First-principles data

a-InGaZnO<sub>4</sub> (cooling rate 3 K/ps), O atom (bonded to 1 In, 1 Ga and 2 Zn; to 1 In and 3 Zn without the defect; 2.91 Å from the defect) at an O vacancy holding one H (charge -1; as H on metal; the missing O was bonded to 2 In, 1 Ga and 1 Zn; nearest metals In at 1.3 Å, In at 2.1 Å, Ga at 2.3 Å, Zn at 2.7 Å and Ga at 3.4 Å)
functional: DFT-r2SCAN
remark: not checked against measurements; a learned potential made the glass; metals trap two of the electrons, and in HSE06 such forms are almost never as stable as charge +1; without the cell's charged background, about 0.2 eV higher per unit of positive charge; with the core hole its sign may differ
O 1s BE shift (initial state only) vs. mean O BE of the defect-free film: -0.16 eV
initial-state O 1s core-level binding energy shift relative to the same atom in the defect-free structure: 0.04 eV